Computed values

amorphous InGaZnO4 of low density (4.75 g/cm³), O atom (bonded to 1 In and 2 Ga; 3.30 Å from the defect) at an O vacancy holding one H (charge +1; as H on metal; the missing O was bonded to 2 In and 1 Ga; nearest metals Ga at 1.8 Å, In at 2.3 Å, In at 2.7 Å, Zn at 3.2 Å and In at 3.5 Å) | LAK on r2SCAN geometries (remark: such values missed their lab check; a learned potential made the glass) | ¹⁷O quadrupolar coupling constant C_Q: 4.62 MHz